- trigonal Hf6NiSe2 (P31m, trigonal), neutral vacancy on the Hf sublattice (VHf) (11-fold site), supercell size: 27 atoms, reference: pure elements: PET-OMat-S (machine-learned potential) energy of formation 1.25 eV